Computed values

Formula	System	Functional	Remark	Result
pristine (100) surface of TiN	reaction [C2H5S]* + Mo(CO)6 → [C2H5S]Mo(CO)5* + CO at a full inhibitor layer of ethanethiol (bound by EtSH → C2H5S* + ½ H2; 5.0 per nm²), 1.78 nm² supercell	optB88-vdW//r²SCAN+rVV10	not checked against measurements; an unconfirmed saddle; its electronic state is in doubt; other bonds change too	activation barrier relative to the adsorbed state 1.55 eV
OH-terminated amorphous HfO2 (6.7 OH nm⁻²)	reaction C11H19O2* + H2O → Hthd + OH* at a full inhibitor layer of 2,2,6,6-tetramethyl-3,5-heptanedione (enol) (bound by Hthd + OH* → C11H19O2* + H2O; 1.7 per nm²), 1.19 nm² supercell	optB88-vdW//r²SCAN+rVV10	r2SCAN+rVV10 missed its lab check on layers' densities and losses; crowded by its periodic images; one patch of a glass that a learned potential made	activation barrier relative to the adsorbed state 1.86 eV; apparent activation energy relative to the separated reactants 0.75 eV
Ru(0001)-(1×1)-H with H in fcc sites	reaction RuCp2 → C10H9Ru* + H* (by C-H scission; RuCp2 = bis(cyclopentadienyl)ruthenium), 1.01 nm² supercell	rev-vdW-DF2//r²SCAN+rVV10	r2SCAN+rVV10 missed its lab check on barriers	activation barrier relative to the adsorbed state 1.46 eV; apparent activation energy relative to the separated reactants 0.95 eV
Si(100)-(2×1):H with one H per dimer atom	reaction C4H10O3P* + H2 → BuPO3H2 + H* at a full inhibitor layer of butylphosphonic acid (bound by BuPO3H2 + H* → PC4H10O3* + H2; 5.1 per nm²), 1.18 nm² supercell	rev-vdW-DF2//r²SCAN+rVV10	r2SCAN+rVV10 missed its lab check on layers' densities and losses; from a constrained structure, not a true saddle	activation barrier relative to the adsorbed state 2.63 eV; apparent activation energy relative to the separated reactants 2.57 eV
amorphous MoO3 with 4.1 OH per nm² (a model of molybdenum's native oxide), carrying the product of Mo(cht)(CO)3 → Mo(cht)(CO)2* + CO	reaction Mo(cht)(CO)2* + H2 → MoH(cht)(CO)2* + H* (with that H on an atom that held the fragment), 1.46 nm² cell	r²SCAN+rVV10	not checked against measurements; a higher saddle may lie on the way; a lower path may exist; a spin crossing wasn't calculated; one patch of a glass that a learned potential made; the adsorbed and transition states count from slightly different forms of the surface; the precursor's own reaction is doubtful; the reference surface relaxed to a lower form; the surface rearranged as it relaxed	activation barrier relative to the adsorbed state 1.93 eV
β-Si3N4(0001) with a mixed termination of Si-H at 6.0 nm⁻² and NH at 6.0 nm⁻²	reaction Ru(tmm)(CO)3 → Ru(tmm)(CO)2* + CO (Ru(tmm)(CO)3 = tricarbonyl(trimethylenemethane)ruthenium), 1.50 nm² supercell	optB88-vdW//r²SCAN+rVV10	r2SCAN+rVV10 missed its lab check on barriers; from a constrained structure, not a true saddle	activation barrier relative to the adsorbed state 1.55 eV; apparent activation energy relative to the separated reactants 0.90 eV
bare Cu(100)	reaction Ru(EtCp)2 → C14H17Ru* + H* (by C-H scission; Ru(EtCp)2 = bis(ethylcyclopentadienyl)ruthenium), 1.01 nm² cell	optB88-vdW//r²SCAN+rVV10	r2SCAN+rVV10 missed its lab check on barriers; crowded by its periodic images	activation barrier relative to the adsorbed state 1.17 eV
methylated amorphous SiO2 (a model of SiOCH), with 2.8 Si-CH3 and 1.4 OH per nm², carrying the product of O-H* + Mo(C6H6)2 → O-Mo(C6H6)(C6H6·H)*	reaction Mo(C6H6)(C6H6·H)* + H2 → MoH(C6H6)* + C6H6·H2, 1.45 nm² cell	r²SCAN+rVV10	not checked against measurements; a lower path may exist; one patch of a glass that a learned potential made; the slab may have a lower form	activation barrier relative to the adsorbed state 0.86 eV; apparent activation energy relative to the separated reactants 0.80 eV
wurtzite CoO(0001) with 5.7 bridging OH per nm² (a model of cobalt's native oxide), carrying the product of O-H* + RuCpEt(CO)2 → O-RuEt(CO)2* + CpH	reaction RuEt(CO)2* + H2 → RuH(CO)2* + C2H6, 1.40 nm² cell	r²SCAN+rVV10	not checked against measurements; a higher saddle may lie on the way	activation barrier relative to the adsorbed state 0.81 eV; apparent activation energy relative to the separated reactants 0.69 eV
bare cubic TaN(100), distorted	reaction pyridine → C5H4N* + H* (by C-H scission, on the surface's metal atoms), 1.54 nm² supercell	rev-vdW-DF2//r²SCAN+rVV10	r2SCAN+rVV10 missed its lab check on barriers; a structure isn't fully relaxed; its electronic state is in doubt; the ideal slab's distortion is peculiar to this cell	activation barrier relative to the adsorbed state 1.28 eV; apparent activation energy relative to the separated reactants -0.95 eV
OH-terminated amorphous Ta2O5 (4.7 OH per nm²) carrying O-Ru(C5H5)(CO)2* formed via O-H* + RuCpEt(CO)2 → O-Ru(C5H5)(CO)2* + C2H6	reaction Ru(C5H5)(CO)2* + H2 → RuH(C5H5)(CO)2* + H* (with that H on an atom that held the fragment, and then RuC7H6O2 leaves to the gas), 1.27 nm² supercell	r²SCAN+rVV10	not checked against measurements; one patch of a glass that a learned potential made; the slab has a lower form	activation barrier relative to the adsorbed state 1.29 eV; apparent activation energy relative to the separated reactants 1.21 eV; E(adsorbed products) − E(separated reactants) -0.53 eV; E(separated products) − E(separated reactants) 0.49 eV; desorption energy E_des of the gas-phase product 1.03 eV
Mo(110) (clean surface)	reaction C2H5* + H2 → C2H6 + H* at a full inhibitor layer of iodoethane (bound by EtI → C2H5* + I*; 2.6 per nm²), 1.54 nm² supercell	r²SCAN+rVV10	this method missed its lab check on layers' densities and losses; a lower path may exist; the saddle may be that of another motion	activation barrier relative to the adsorbed state 0.49 eV; apparent activation energy relative to the separated reactants 0.43 eV; greatest barrier out of a local minimum on the reaction path 1.43 eV
2×1 reconstruction of the Si0.5Ge0.5 (100) surface terminated with one hydrogen per dimerized atom	reaction Ge-H* + Ru(dmbd)(CO)3 → Ge-Ru(CO)3(dmbd·H)* (Ru(dmbd)(CO)3 = tricarbonyl(2,3-dimethylbutadiene)ruthenium), 1.22 nm² supercell	optB88-vdW//r²SCAN+rVV10	r2SCAN+rVV10 missed its lab check on barriers; one random arrangement of the alloy; the saddle may be that of another motion	activation barrier relative to the adsorbed state 1.29 eV; apparent activation energy relative to the separated reactants 0.56 eV
4H-SiC(0001), with one OH on each top Si atom	reaction Ru(PhEt)(Et-chd) → Ru(PhEt)* + Et-chd (with further changes of bonds; Ru(PhEt)(Et-chd) = (1-ethyl-1,4-cyclohexadiene)(ethylbenzene)ruthenium), 0.98 nm² cell	r²SCAN+rVV10	this method missed its lab check on barriers; a lower path may exist; crowded by its periodic images; from a constrained structure, not a true saddle; on the hexagonally stacked one of this polytype's two terraces	activation barrier relative to the adsorbed state 2.77 eV
Co(0001)-(1×1)-H with H in fcc sites	reaction MoO2Cl2 → MoOCl2* + O*, 0.84 nm² supercell	r²SCAN+rVV10	this method missed its lab check on barriers; from a constrained structure, not a true saddle	activation barrier relative to the adsorbed state 2.17 eV; apparent activation energy relative to the separated reactants 1.71 eV
W(110) surface covered by half a monolayer of oxygen on triply coordinated sites in a (2×1) pattern	reaction Mo(CO)6 → Mo(CO)5* + CO*, 1.13 nm² supercell	r²SCAN+rVV10	this method missed its lab check on barriers; a bond of the adsorbed molecule is much longer than in the gas	activation barrier relative to the adsorbed state 0.24 eV
amorphous Al2O3 with a surface F density of 7.2 nm⁻²	reaction F* + Hf(MeCp)2Me(OMe) → Me* + Hf(MeCp)2F(OMe) (Hf(MeCp)2Me(OMe) = methoxo(methyl)bis(methylcyclopentadienyl)hafnium), 2.22 nm² supercell	HSE06-D3(BJ)//r²SCAN+rVV10	r2SCAN+rVV10 missed its lab check on barriers; a lower path may exist; an unconfirmed saddle; one patch of a glass that a learned potential made; the slab has a lower form	activation barrier relative to the adsorbed state 1.61 eV; apparent activation energy relative to the separated reactants -0.71 eV
hydroxylated wurtzite ZnO(0001), with 5.6 bridging OH per nm²	reaction O-H* + MoF6 → O-MoF5* + HF (with that O pulled off the surface in the product's settled form), 1.08 nm² cell	r²SCAN+rVV10	this method missed its lab check on barriers; includes a rearrangement of the surface; the polar slab has an unscreened field; the saddle may be that of another motion	activation barrier relative to the adsorbed state 1.05 eV
hydroxylated hexagonal La2O3(0001), with 10.0 OH per nm²	reaction C6H6N* + H* → aniline at a full inhibitor layer of aniline (bound by aniline + OH* → C6H6N* + H2O; 3.3 per nm²), 1.20 nm² cell	rev-vdW-DF2//r²SCAN+rVV10	r2SCAN+rVV10 missed its lab check on layers' densities and losses; the slab has a lower form; the surface has many forms, and lower ones may exist	Ea 0.69 eV; reaction energy ΔE, products in the adsorbed state 0.36 eV
hydroxylated monoclinic ZrO2(-111), with 4.5 bridging OH per nm², carrying the product of Ru(acac)2(CO)2 → Ru(acac)(CO)2* + acac*	reaction Ru(acac)(CO)2* + H2 → RuH(CO)2* + Hacac, 1.33 nm² supercell	r²SCAN+rVV10	not checked against measurements; a higher saddle may lie on the way; the precursor's own reaction is doubtful	activation barrier relative to the adsorbed state 1.34 eV; apparent activation energy relative to the separated reactants 1.26 eV